H₂O(a) → OH(a) + H(a) on Rh(111) precovered with 1.3 hexafluoroacetylacetonato ligands/nm², 1.57 nm² cell, hfac: hexafluoroacetylacetonate / optB88-vdW//rev-vdW-DF2 (remark: the same calculation in rev-vdW-DF2 missed its lab check on clean surfaces' barriers; any barrier to entering the layer is left out) / transition-state level on the energy profile, with the gas-phase reactant as zero: 0.24 eV
loss of one H atom from adsorbed H₂O to the Ru(0001) surface, leaving OH* and H*, at a CH₂CHCHCH₂ precoverage of 2.0 per nm², simulation cell of 1.02 nm² in the surface plane / rev-vdW-DF2 (remark: this method missed its lab check on clean surfaces' barriers; any barrier to entering the layer is left out) / transition-state level on the energy profile, with the gas-phase reactant as zero: 0.16 eV